Calculated properties

[DFT-r2SCAN] Hf2N4NbZr [No. 99]: DOS near E_F (about ±0.2 eV) = 0.341 states/eV per atom
[DFT-PBEsol] RuTiVW [No. 216]: compression modulus = 245 GPa
[HISS+SOC] Cl4HgTi2 [No. 12]: calculated electronic band gap = 0.56 eV
[BEEF-vdW] MgPSbSi [No. 24], fixed MgSiPAs cell (remark: without LO-TO splitting): highest Γ-point phonon frequency = 490 cm^-1
[WC] Sn5Sr [No. 191]: DOS near E_F (about ±0.2 eV) = 0.463 states/eV per atom
[DFT-PBEsol] zinc-blende GaSb [F-43m], +2% biaxial strain in the (001) plane: average lattice thermal conductivity at 300 K = 29.06 W/mK, κ_L (⊥ c, 300 K) = 29.32 W/mK, c-axis phonon thermal conductivity κ_ph at T = 300 K = 28.53 W/mK, mean κ_lat of the monoisotopic crystal at T = 300 K = 29.75 W/mK [experiment: unstrained GaSb (cubic, F-43m): thermal conductivity = 0.33 W/(cm K), or 33 W/(m K) (300 K), thermal conductivity = 0.35 W/(cm K), or 35 W/(m K) (298 K)]
[r²SCAN50] Al3AsInP3 [No. 156]: calculated electronic band gap = 4.28 eV
[PET-OMat-S (machine-learned potential)] Sr4Au2N [I4/mmm]: Voigt–Reuss–Hill shear modulus = 16.07 GPa, Hill-averaged Young's modulus = 41.97 GPa, elastic stiffness constant C11 = 67.46 GPa, elastic stiffness constant C12 = 14.24 GPa, elastic stiffness constant C13 = 24.22 GPa, elastic stiffness constant C33 = 64.07 GPa
[DFT-HSE06] Al3InSb4 [No. 156], +2% isotropic strain within the (11-20) plane (remark: without LO-TO splitting): highest Γ-point phonon frequency = 316 cm^-1
[DFT-PBEsol] AlIn2MgSr2 [No. 8]: polycrystalline longitudinal sound velocity = 4.012 km/s, transverse acoustic velocity v_T in polycrystalline form = 2.379 km/s, θ_D from elastic constants = 258.4 K
[DFT-PBEsol] Ba2ScSr [No. 99]: directionally averaged resistivity–mean free path product = 28.68 10⁻¹⁶ Ω m², ρλ figure of merit for basal-plane transport = 28.83 10⁻¹⁶ Ω m², ρ_0 × λ (∥ c) = 28.40 10⁻¹⁶ Ω m², Poisson's ratio ν_H in the Hill approximation = 0.226, polycrystalline longitudinal sound velocity = 2.638 km/s, transverse acoustic velocity v_T in polycrystalline form = 1.569 km/s
[PET-OMat-S+D3(BJ) (machine-learned potential)] BiGeSe3 [No. 148]: cell volume per atom = 27.0 Å3/atom
[GFN1-xTB (tight binding)] TiS2 [P42/mnm] (remark: doubtful: it relaxed to a cell whose proportions differ from the given one's by over 8%): lowest zone-center optical phonon frequency (negative if imaginary) = 34.23 cm^-1
[DFT-PBEsol] Ga2Al3P3As2 [Imm2]: lowest zone-center optical phonon frequency (negative if imaginary) = 77.85 cm^-1, average electronic part of the relative permittivity = 9.799, static refractive index n(0) averaged over directions = 3.130
[DFT-HSE06] NiSiV2 [No. 123]: formation energy from the elements = -0.49 eV atom⁻¹
[DFT-HSE06] VTiSi2C4 [P3m1]: formation energy from the elements = -0.14 eV atom⁻¹